First-principles data

Rb2Se5 (P212121, #19) was studied in r2SCAN meta-GGA (remark: doubtful: it includes the strain energy of another functional's geometry), where its formation energy equals -0.70 eV atom⁻¹.
Within PBE+D3(BJ), B4N3Sb (Imm2, #44) is found to have a formation energy of 0.12 eV atom⁻¹.